Calculated properties

| compound | system | functional | remark | result |
|---|---|---|---|---|
| clean (111) surface of copper | reaction C2F3O2* + H2O → CF3COOH + OH* at a full inhibitor layer of CF3COOH (bound by CF3COOH → C2O2F3* + ½ H2; 6.1 per nm²), surface cell area 1.48 nm², p = 10 Pa | transition-state theory on optB88-vdW//r2SCAN+rVV10 | r2SCAN+rVV10 missed its lab check on layers' densities and losses; includes a rearrangement of the surface | log10(net TOF / s⁻¹) at 150 °C, without competing reactions -1.2; log10(net TOF / s⁻¹) at 250 °C, without competing reactions 0.1; log10(net TOF / s⁻¹) at 350 °C, without competing reactions 0.6; log10(net TOF / s⁻¹) at 450 °C, without competing reactions 0.7 |
| clean (0001) surface of ruthenium | reaction RuO4 → RuO3* + O* at a full inhibitor layer of butanoic acid (bound by nPrCOOH → C4H7O2* + ½ H2; 6.3 per nm²), slab cell with a surface area of 1.57 nm² | rev-vdW-DF2//r2SCAN+rVV10 | not checked against measurements; the inhibitors move aside, over an unknown barrier | E(adsorbed products) − E(separated reactants) -2.78 eV |
| aminated m-HfO2(001) with 3.8 bridging NH2/nm² and 3.8 bridging OH/nm² | reaction O-H* + MoF6 → O-MoF5* + HF, slab cell with a surface area of 1.06 nm² | rev-vdW-DF2//r2SCAN+rVV10 | r2SCAN+rVV10 missed its lab check on barriers; a lower path may exist; includes a surface proton's move; the slab has a lower form | activation energy from the adsorbed state 0.72 eV |
| pristine (100) surface of TiN | tris(methylcyclopentadienyl)yttrium adsorbed, slab cell with a surface area of 1.16 nm² | transition-state theory on rev-vdW-DF2//r2SCAN+rVV10 | not checked against measurements | Arrhenius activation energy Ea,des for desorption of the intact molecule, T = 250 °C 0.83 eV; log10 of the first-order rate constant for molecular desorption in s⁻¹ at 150 °C 8.0; log10 of the first-order rate constant for molecular desorption in s⁻¹ at 250 °C 10.0; log10 of the first-order rate constant for molecular desorption in s⁻¹ at 350 °C 11.2; log10 of the first-order rate constant for molecular desorption in s⁻¹ at 450 °C 12.1 |
| a-SiO2 slab with 4.1 surface OH per nm² | reaction [C8H17O3P]H* + Ru(EtCp)2 → [C8H17O3P]Ru(EtCp)* + EtCpH (Ru(EtCp)2 = bis(ethylcyclopentadienyl)ruthenium) at a full inhibitor layer of octylphosphonic acid (bound by OctPO3H2 + OH* → PC8H18O3* + H2O; 4.1 per nm²), slab cell with a surface area of 1.45 nm² | optB88-vdW//r2SCAN+rVV10 | not checked against measurements; from a constrained structure, not a true saddle; one patch of a glass that a learned potential made; the slab has a lower form | ΔE‡ relative to the separated reactants 4.73 eV; activation energy from the adsorbed state 5.57 eV |
| clean (110) surface of tungsten | reaction Si(OH)(OtBu)3 → Si(OtBu)3* + OH* (Si(OH)(OtBu)3 = tris(tert-butoxy)(hydroxy)silane) at a full inhibitor layer of (dimethylamino)trimethylsilane (bound by SiMe3(NMe2) → SiC5H14N* + ½ H2; 2.0 per nm²), less one molecule per cell,, slab cell with a surface area of 1.48 nm² | r2SCAN+rVV10 | not checked against measurements | ΔE‡ relative to the separated reactants -0.14 eV; activation energy from the adsorbed state 1.28 eV; change in transition-state energy on inhibition, inhibited minus uninhibited, most favourable site on each surface 1.82 eV; E(adsorbed products) − E(separated reactants) -1.29 eV |